When NSc (Fm-3m, no. 225) (under [111] uniaxial tensile stress) is calculated with r2SCAN meta-GGA (remark: past the first instability in r2SCAN), the shortest Sc-N distance (among the unstrained crystal's neighbours, at the highest stress) is 2.56 Å and the longest Sc-N distance (among the unstrained crystal's neighbours, at the highest stress) is 2.56 Å.